Computed values

Y$_{3}$Ru$_{2}$Au (P4/mmm) by DFT (r2SCAN) → field gradient Vzz (Ru) 3.35 ×10²¹ V/m², field gradient's asymmetry (Ru) 0.00, quadrupole coupling size (Ru) 37.3 MHz, highest NQR line (Ru) 11.2 MHz
La$_{2}$RuIr$_{3}$As$_{4}$ (P$\bar{4}$m2) by DFT (r2SCAN) → states at Fermi level with spin-orbit coupling 0.40 per eV per atom
Ac$_{2}$SnO$_{2}$ (I4/mmm) by r²SCAN+rVV10 → field gradient Vzz (Ac) 6.78 ×10²¹ V/m², field gradient's asymmetry (Ac) 0.00, field gradient Vzz (Sn) -45.4 ×10²¹ V/m², field gradient's asymmetry (Sn) 0.00, field gradient Vzz (O) 0.87 ×10²¹ V/m², field gradient's asymmetry (O) 0.00
EuCu (Pm$\bar{3}$m) by r²SCAN+U → Curie temperature 219 K, mean field temperature 237 K, Curie Weiss temperature 237 K, magnon bandwidth 31 meV